Calculated properties

We ran phonons alone in r²SCAN, at 300 K on Ga2CuTi (P4/mmm) and found that its mean free path of electrons at 300 K in r2SCAN is 11.9 nm.